Simulation summary

compound & symmetry & functional & result \\
\hline
MoPd$_2$Au & R3m & r2SCAN & product of resistivity and electron mean free path along the least favourable axis 15.4 ×10⁻¹⁶ Ω m² \\
Mg2CrRh3 & Cmmm & r2SCAN & product of resistivity and electron mean free path along the least favourable axis 19.1 ×10⁻¹⁶ Ω m² \\
Nb$_5$Ir$_7$ & Pmm2 & r2SCAN & product of resistivity and electron mean free path along the least favourable axis 21.9 ×10⁻¹⁶ Ω m² \\
Ca2Au15Sb2 & R-3m & r2SCAN & product of resistivity and electron mean free path along the least favourable axis 28.0 ×10⁻¹⁶ Ω m² \\
SrIrCl$_6$ & C2/c & r²SCAN+rVV10 & product of resistivity and electron mean free path along the least favourable axis 187 ×10⁻¹⁶ Ω m²; degree of spin polarization of the current -100 % \\
HfTi2C2 & R-3m & r2SCAN & product of resistivity and electron mean free path along the least favourable axis 21.1 ×10⁻¹⁶ Ω m² \\
Sc$_4$Mg & I4/mmm & r2SCAN & product of resistivity and electron mean free path along the least favourable axis 37.6 ×10⁻¹⁶ Ω m²; degree of spin polarization of the current -21 % \\
Ca$_3$GaAl & Cmcm & r2SCAN & product of resistivity and electron mean free path along the least favourable axis 18.2 ×10⁻¹⁶ Ω m² \\
Au$_8$In$_2$Si & Cm & r2SCAN & product of resistivity and electron mean free path along the least favourable axis 20.5 ×10⁻¹⁶ Ω m² \\
Nb$_3$Mn$_4$B$_7$ & Cmcm & r2SCAN & product of resistivity and electron mean free path along the least favourable axis 31.4 ×10⁻¹⁶ Ω m²; degree of spin polarization of the current -7 % \\
Ba$_3$Ag$_2$Zn & P4/mmm & r2SCAN & product of resistivity and electron mean free path along the least favourable axis 22.2 ×10⁻¹⁶ Ω m² \\
Cr$_3$N & C222$_1$ & r2SCAN & product of resistivity and electron mean free path along the least favourable axis 87.0 ×10⁻¹⁶ Ω m² \\